Calculated properties

HSE06 gives the O_As–H_i center in ZB GaAs (charge +1, spin 1/2, about Cs symmetry, nucleus: As with 4 Ga at 2.43 to 2.45 Å, 2.43 Å from the atom with the most spin, mean of 2 alike) (remark: this charge is never the stable one; the isotropic part lacks core polarization; in a test radical the isotropic part was over 25% off the all-electron value) a Fermi contact hyperfine constant of ⁷⁵As of 44.1 MHz and an axial component T of the As-75 hyperfine tensor (A∥ = a_iso + 2T) of 16.7 MHz.
HSE06 predicts that the C_Si–S_C center in 4H-SiC (4H polytype, charge +1, spin 1/2, on the hexagonal site of C and the quasi-cubic site of Si, about Cs symmetry, nucleus: C with 4 Si at 1.87 to 1.90 Å, 4.34 Å from the atom with the most spin, mean of 2 alike) has a principal ¹³C hyperfine coupling constant of smallest magnitude of 14.4 MHz, a middle principal component of the carbon-13 HFC tensor (ordered by magnitude) of 14.4 MHz, a principal ¹³C hyperfine coupling constant of largest magnitude of 18.4 MHz and a core-polarization correction to the ¹³C Fermi-contact hyperfine coupling of -0.96 MHz.